First-principles data

[DFT-LDA] orthorhombic Fe3NiB2 (No. 42), (1 1 0) surface, film thickness 7.2 Å: work function = 4.58 eV
[r²SCAN] triclinic SnSi2CGe2 (No. 1), Bi substituting for Sn (next to 2 C and 2 Ge), sublattice concentration 1/6: density of states within about 0.4 eV of the Fermi level = 0.112 states/eV per atom
[GGA-PBEsol] rhombohedral BaSrPI (No. 160), neutral Sr-on-Ba antisite defect, 28-site supercell, all Δμ = 0 relative to the elemental phases: formation energy = 0.03 eV
[GGA-PBEsol] rhombohedral RhCo (No. 166), (11-20) surface, film thickness 3.9 Å: surface energy = 2.66 J/m²
[GGA-PBE] tetragonal AuIn2 (No. 129), (1 0 0) surface, film thickness 3.5 Å: mean distance to the nearest neighbour = 2.765 Å, distance between the film's outermost nuclei = 3.898 Å, shortest distance between two atoms = 2.743 Å
[PET-OMAD-S (machine-learned potential)] trigonal Ti4Al2CN (No. 164), Si substituting for Al, sublattice concentration 1/8: substitution energy = -0.46 eV
[GGA-PBE] trigonal CdHgSeTe (No. 156), (11-20) surface, film thickness 9.1 Å: electron affinity = 4.49 eV
[PBE0@PBE] Cd2ZnSTe2 (Cm), (010) surface, 4.4 Å film: calculated smallest direct gap = 3.663 eV
[GGA-PBEsol] trigonal LiCaAlF6 (No. 149), (11-20) surface, film thickness 10.0 Å: electron affinity = 2.21 eV
[DFT-LDA] BaGa4Sn (P3m1), (11-20) surface, 4.8 Å film (remark: doubtful: it includes the strain energy of another functional's geometry): surface energy = 0.63 J/m²
[MACE-MPA-0+D3(BJ) (machine-learned potential)] tetragonal LaGe2TaO8 (No. 119): formation energy = -2.52 eV per atom
[DFT-LDA] tetragonal NbN (No. 109): lattice constant a = 2.871 Å, lattice constant c = 10.19 Å
[GGA-PBEsol] monoclinic Ti5NbN6 (No. 12), (1 0 0) surface, film thickness 19.1 Å: work function = 3.15 eV
[GGA-PBE] HfGeSi4N8 (I-4): volume = 11.0 Å³ per atom
[GGA-PBEsol] NbIr3, (111) film, ≈9-Å-thick layer: work function = 5.32 eV
[r2SCAN+rVV10] TlBiTe2, (11-20) film, ~11 Å thick, outermost Bi replaced by Sb: ionization energy = 4.52 eV
[RPBE] trigonal Ti4S4TeSe3 (No. 156), sheet, N = 2 layers: work function = 5.28 eV
[PET-OMAD-S (machine-learned potential)] trigonal YF3 (No. 164), (10-10) surface, film thickness 6.8 Å: surface energy = 0.36 J/m²
[DFT-LDA] orthorhombic ordered W0.5Mo0.5O3 (No. 38), sheet, 1-layer (remark: doubtful): electron affinity = 8.32 eV
[r²SCAN] monoclinic ScAl3O6 (No. 8): lattice constant a = 10.80 Å, lattice constant b = 2.926 Å, lattice constant c = 6.338 Å, density = 3.822 g/cm³, mean distance to the nearest neighbour = 1.862 Å, β of the conventional cell = 105.8 °
[DFT-LDA] triclinic SbAsP2 (No. 1): highest zone-centre vibration of the computed cell = 334.3 cm⁻¹, energy of mixing from AsP and SbP in the Cmc21 structure = 21.03 meV/atom
[rSCAN] tetragonal LaCu2Si2 (No. 139), (1 0 0) surface, film thickness 4.1 Å (remark: doubtful: it includes the strain energy of another functional's geometry): surface energy = 1.47 J/m²
[GGA-PBEsol] cubic ScN, (0 0 1) surface, film thickness 4.5 Å (remark: doubtful: it includes the strain energy of another functional's geometry): surface energy = 1.36 J/m²
[GGA-PBEsol] orthorhombic Ag4Cu4Zn3Cd (No. 25): formation energy = 0.14 eV per atom